Simulation summary

r2SCAN on PBEsol geometries run on RuAl (Pm-3m, cubic), Cu randomly substituted for Ru, 11.8 per 100 lattice sites, or 24% of the Ru sites finished: approx. Ru share of PDOS(EF) = 90 %, approx. Al share of PDOS(EF) = 2 %, approx. Cu share of PDOS(EF) = 8 %